First-principles data

compound & symmetry & system & method & remark & result \\
\hline
cubic V-Cr compound VCr(111) slab & Fd-3m & 13.3-Å-thick slab & DFT (LDA) & doubtful: it includes the strain energy of another functional's geometry & surface energy γ 3.60 J/m2 \\
Cu2Ga2SeTe3 & C2 & Hg substituting for Ga, 1 in 8 & DFT-r2SCAN & - & substitution energy 0.96 eV \\
monoclinic Ba4SbBr5(110) slab & C2/m & 9.5-Å-thick slab & DFT-r2SCAN & - & VBM depth below vacuum 4.05 eV \\
tetragonal NaMg2InSe4 (sodium magnesium indium selenide) & I-42m & - & DFT-PBEsol & - & atomic volume 28.1 Å3/atom \\
monoclinic FeTa2S6 (iron tantalum sulfide) & C2/m & - & SCAN+rVV10 & doubtful: it includes the strain energy of another functional's geometry & ΔEf -0.97 eV/atom \\
tetragonal K2UO4 (potassium monouranate) & I4/mmm & - & DFT-HSE06 & - & calculated minimum vertical band gap 4.139 eV \\
hexagonal Mg-Mn-Ni compound Mg2MnNi3 & P63/mmc & neutral vacant Mn site, supercell size: 36 atoms & DFT-PBEsol & - & electronic density of states near the Fermi level (within about 0.4 eV) 0.768 states/eV per atom; spin polarisation near the Fermi level 7.83 %; net μ_spin per cell 17.73 μ_B; highest spin magnetic moment among all atomic sites 2.929 μ_B \\
ZrV2Te6 (zirconium vanadium telluride) & - & P at the Te position (next to 2 V and 1 Zr) in a sheet, 1 of 18 replaced & DFT-HSE06 & doubtful & E_vac − EF 5.34 eV \\
tetragonal Sc2AsSb(110) slab & P4/mmm & 11.2-Å-thick slab & HISS+SOC & doubtful: it includes the strain energy of another functional's geometry & surface energy γ 0.56 J/m2 \\
tetragonal V4N3 (vanadium nitride) & I4/mmm & Fe at the vanadium position (5-fold site), 1 of 20 replaced & BEEF-vdW & doubtful: it includes the strain energy of another functional's geometry & substitution energy 2.03 eV \\
L12 AuCu3 & Pm-3m & Hf at the Cu position, 1 of 24 replaced & HISS & - & electronic density of states near the Fermi level (within about 0.4 eV) 0.240 states/eV per atom \\
Mg2YAg & F-43m & (110) surface, 7.4 Å film & DFT-HSE06 & - & electronic density of states near the Fermi level (within about 0.2 eV) 0.640 states/eV per atom \\
cubic AgSbTe2 (silver antimony ditelluride) & Fd-3m & (110) surface plane, 15.0-Å-thick slab & DFT-r2SCAN & doubtful: the k-mesh, or the interpolation on it, may be too coarse & E_vac − EF 4.32 eV \\
monoclinic V2CdBr6 (vanadium cadmium bromide) & C2/m & - & SevenNet-l3i5+D3(BJ) (machine-learned potential) & not the ground state & ΔEf -1.02 eV/atom \\
tetragonal MgYSc2O (magnesium yttrium scandium oxide) & P4/mmm & neutral Sc self-interstitial, supercell size: 30 atoms & DFT-PBEsol & - & electronic density of states near the Fermi level (within about 0.4 eV) 0.827 states/eV per atom \\
cubic Hf-Ag-Cu-In compound HfAgCuIn(110) slab & F-43m & 13.8-Å-thick slab & r2SCAN+SOC & doubtful: the cells may differ in a second way, such as a distortion that only some of them made, so their differences needn't come from the stated change & E_vac − EF 4.29 eV \\
orthorhombic Bi3InS6 (bismuth indium sulfide) & Cmc21 & neutral Bi-on-In antisite, 40-site supercell, all Δμ = 0 relative to the elemental phases & DFT-PBEsol & - & formation energy 1.12 eV \\
rhombohedral Ga2SeS & R3m & nanosheet, 2-layer-thick film & rev-vdW-DF2 & doubtful & VBM depth below vacuum 5.65 eV \\
MgCdZnS3 & P63mc & - & DFT-PBEsol & without LO-TO splitting & ω_max(Γ) 391 cm^-1 \\
CaLa2InO & P4/mmm & neutral Ca-on-La antisite, 30-atom cell, from the pure elements & DFT-PBEsol & - & formation energy 0.01 eV \\
tetragonal Y-In-Al compound Y5InAl4 & P4/mmm & - & PET-OMAD-S (machine-learned potential) & - & softest optical mode frequency at q = 0 (negative if unstable) 59.28 cm^-1 \\
monoclinic InAlPSb(010) slab & Cc & 4.2-Å-thick slab & DFT-HSE06 & - & VBM depth below vacuum 5.77 eV \\
cubic Fe-Co-Ga compound FeCo2Ga & Fm-3m & Sb at the Co position, 1 of 16 replaced & DFT-PBEsol & - & substitution energy 3.14 eV \\
tetragonal V-Bi compound V2Bi & I4/mmm & - & DFT-r2SCAN & - & electronic density of states near the Fermi level (within about 0.4 eV) 0.692 states/eV per atom \\
hexagonal Ir (iridium) & P63/mmc & (0001) surface plane, 4.4-Å-thick slab & r2SCAN+SOC & - & electronic density of states near the Fermi level (within about 0.2 eV) 1.448 states/eV per atom \\
tetragonal NbMoN (niobium molybdenum nitride) & P4/nmm & (100) surface plane, 12.3-Å-thick slab & PET-OMAD-S (machine-learned potential) & - & surface energy γ 3.07 J/m2 \\
orthorhombic Ba-Zn compound BaZn2 & Imma & Sr at the Ba position, 1 of 8 replaced & DFT-r2SCAN & - & electronic density of states near the Fermi level (within about 0.4 eV) 0.627 states/eV per atom \\
Ca-Cu-Zn compound CaCu4Zn2 & - & (101) slab, about 8 Å thick, orientation given in the ordered crystal's axes, with manganese in place of the outermost copper & DFT-HSE06 & - & electronic density of states near the Fermi level (within about 0.2 eV) 0.399 states/eV per atom; spin polarisation near the Fermi level -6.82 %; highest spin magnetic moment among all atomic sites 4.279 μ_B \\
orthorhombic HgZnSSe(110) slab & P2221 & 16.3-Å-thick slab & DFT-r2SCAN & - & VBM depth below vacuum 5.79 eV \\
orthorhombic Ta-Nb-Pt compound Ta2Nb3Pt & Cmmm & - & DFT-PBEsol & - & ΔEf -0.22 eV/atom \\
orthorhombic CaCu2O3 (calcium copper oxide) & Pmmn & - & DFT-PBEsol & - & atomic volume 12.1 Å3/atom \\
AgZnGaTe3 & Cm & - & SCAN & doubtful: it includes the strain energy of another functional's geometry & ΔEf -0.32 eV/atom \\